tetragonal intermetallic Ta4WMn5 in #123 | PBEsol | elastic stiffness c33: 489.6 GPa | elastic stiffness c44: 90.15 GPa | ν_VRH: 0.313 | vL (polycrystal): 5.421 km/s | transverse sound velocity vt of the polycrystalline aggregate: 2.828 km/s | θD from elastic constants: 393.9 K